| Compound | Symmetry | Method | Density of electronic states g(E) within roughly 0.4 eV on either side of the Fermi level [states/eV per atom] | Degree of spin polarisation around E_F [%] | Largest on-site spin moment [Bohr magnetons] |
|---|---|---|---|---|---|
| Ba₂InReO₆ | Fm3̄m, No. 225 | vdW-DF2 | 0.348 | 92.64 | 1.484 |